First-principles data

| Crystal | Space group | System | Method | Remark | Result |
|---|---|---|---|---|---|
| Y2Cu(SO4)2(TeO3)2 | P-1, triclinic | neutral tellurium vacancy (V_Te), at the Te-rich extreme | r2SCAN meta-GGA | - | E_form 6.24 eV |
| monoclinic HfO2 | P21/c, monoclinic | tungsten atom occupying a hafnium lattice site adjacent to a hafnium vacancy (W_Hf–V_Hf) | PBE0 | W_Hf–v_Hf can rearrange into a lower defect | (-2/-3) thermodynamic transition level above the valence band edge 4.32 eV |
| ZnGa2S4 | P-42m | S on Ga's site | HSE06 hybrid DFT | - | (+3/+2) thermodynamic transition level above the valence band edge 0.45 eV; (+3/+2) thermodynamic transition level below the conduction band edge 2.73 eV; (0/-1) thermodynamic transition level above the valence band edge 1.41 eV; (0/-1) thermodynamic transition level below the conduction band edge 1.76 eV; (-1/-3) thermodynamic transition level above the valence band edge 2.63 eV; (-1/-3) thermodynamic transition level below the conduction band edge 0.54 eV |
| 4H-ZnS(10-10) surface | - | outermost layer a half layer of Zn2S2, subsurface ZnS | r2SCAN meta-GGA | - | isotropic surface stress f (tensile positive) -0.1 N/m |
| MgTiF6 (magnesium titanium fluoride) | R-3, rhombohedral | (11-20) surface plane, outermost layer a half layer of F, subsurface a half layer of F and F | r2SCAN meta-GGA | - | calculated E_gap at the surface 4.01 eV |
| Ca4MgSi2N6 | Fddd, orthorhombic | carbon atom occupying a nitrogen lattice site (C_N), Wyckoff position 16f (0.12, 0.49, 0.12), at the chemical potential limit most favorable to the defect | r2SCAN with HSE06 band edges | further charges may be stable | formation energy E_f of the defect with charge 0 for a Fermi level at the top of the valence band 1.24 eV; formation energy E_f of the defect with charge -1 for a Fermi level at the top of the valence band 2.54 eV |
| ordered FeSe1.5S0.5(1 0 0) surface | Pm, monoclinic | outermost layer S, subsurface Fe, from the bulk band edges | r2SCAN meta-GGA | - | valence band maximum below the vacuum level 5.57 eV |
| PtCu2Zn | P4/mmm | (111) surface, ending in PtCu2Zn over PtCu2Zn | r2SCAN meta-GGA | - | surface energy σ 1.52 J/m^2 |
| La2SnF8 | C2/m | neutral F vacancy, site 4i at 0.47 0 0.22, F-rich | r2SCAN meta-GGA | Another defect let the crystal relax to a form that is 4 meV per atom lower, so the crystal is unstable at 0 K | E_f (unrelaxed) 5.75 eV; ΔM_net 1 Bohr magnetons |
| eta-AuSn4 | Ccce | dilute Zr solute | r2SCAN meta-GGA | it replaces Sn | ΔH_sol at saturation 0.84 eV; volume change -5.4 Å³ per solute atom |
| La2HfSe5 (lanthanum hafnium selenide) | Pnma, orthorhombic | (1 0 0) surface plane, outermost layer Se, subsurface Se and 2 La | r2SCAN meta-GGA | - | outward shift δz of outer Se atoms with respect to mid-slab 0.10 Å |
| Sc3FeSi3 | C2/m | (20-1) surface, ending in Sc over Sc2Si | r2SCAN meta-GGA | - | isotropic surface stress f (tensile positive) 0.8 N/m |